Calculated properties

| compound | symmetry | case | method | remark | result | experiment |
|---|---|---|---|---|---|---|
| NiV<sub>15</sub>Si<sub>8</sub>O<sub>56</sub> | R3, no. 146 | - | HSEsol | - | calculated band gap E<sub>g</sub> 2.1 eV | - |
| AgAu4 | I4/m | - | r2SCAN+rVV10 | - | bulk modulus B<sub>0</sub> 156 GPa | - |
| Rb<sub>2</sub>LiPO<sub>4</sub> | Cmc2<sub>1</sub>, no. 36 | - | r2SCAN+rVV10 | - | calculated minimum vertical gap between the valence and conduction bands 5.46 eV | - |
| Lu<sub>2</sub>Zr<sub>2</sub>O<sub>7</sub> | P-1, no. 2 | no spin | r2SCAN+rVV10 | - | calculated minimum vertical gap between the valence and conduction bands 4.27 eV | - |
| Mg<sub>24</sub>Ni<sub>7</sub>CoO<sub>32</sub> | Pm-3m, no. 221 | - | r2SCAN+U | - | atomic volume 9 Å³ per atom | - |
| Cs<sub>2</sub>FeO<sub>4</sub> (cesium ferrate) | Pnma, no. 62 | - | r2SCAN meta-GGA | - | shear modulus 12 GPa; Young modulus 32 GPa | - |
| rutile hafnia | - | - | r2SCAN+rVV10 | - | density ρ 9.34 g/cm3; signed distance to the hull of all other phases (positive above) 54 meV/atom; cohesive energy E<sub>c</sub> 7.94 eV/atom | HfO2 (phase not stated): cohesive energy 7.815 eV per atom (heats of formation); HfO2 (tetragonal, P42/nmc): density 10.01 g/cm³ (theoretical density) |
| Cr<sub>3</sub>MnAl<sub>2</sub> | P4mm, no. 99 | (110)-oriented surface | r2SCAN meta-GGA | on (110), next to Cr | DFT-r2SCAN reaction barrier for H<sub>2</sub> dissociation from the adsorbed molecular precursor 0.07 eV; r2SCAN transition-state energy for H<sub>2</sub> dissociation -0.17 eV; E<sub>FS</sub>(H<sub>2</sub> dissociation, adjacent fragments, r²SCAN) -0.76 eV | - |